Simulation summary

BiCaO6Sb (P-31c, #163)
functional: r2SCAN
effective mass of conduction electrons within the a–b plane: 0.43 mₑ
effective electron mass in the c direction: 0.66 mₑ

Ba2CsO5U (Immm, #71)
functional: r2SCAN+U
effective electron mass in the c direction: 1.1 mₑ
electron effective mass along b: 1.4 mₑ
effective electron mass in the a direction: 2.2 mₑ

GaInS2Se (Cmc21, #36)
functional: r2SCAN+rVV10
effective electron mass in the a direction: 0.22 mₑ
effective electron mass in the c direction: 0.22 mₑ
electron effective mass along b: 0.23 mₑ

CrLaOS2 (Pnma, #62)
functional: r2SCAN
electron effective mass along b: 0.59 mₑ
effective electron mass in the c direction: 1.3 mₑ
effective electron mass in the a direction: 6.8 mₑ

AsAuSe (P21/c, #14)
functional: r2SCAN+rVV10
electron effective mass along b: 0.20 mₑ
conduction-band effective mass at 20° from [101]: 0.26 mₑ
conduction-band effective mass at 2° from [10−1]: 0.93 mₑ

KLi6O6W (R-3m, #166)
functional: r2SCAN+U
effective mass of conduction electrons within the a–b plane: 8.7 mₑ
effective electron mass in the c direction: 16 mₑ

C4H7BrINS2 (Cc, #9)
functional: r2SCAN+rVV10
electron mass 18° off the c-axis: 5.5 mₑ
electron effective mass along b: 8.2 mₑ
effective electron mass at 18° to the a* axis: 15 mₑ

As4Se7Sn (P-3m1, #164)
functional: r2SCAN+rVV10
effective mass of conduction electrons within the a–b plane: 0.16 mₑ
effective electron mass in the c direction: 1.7 mₑ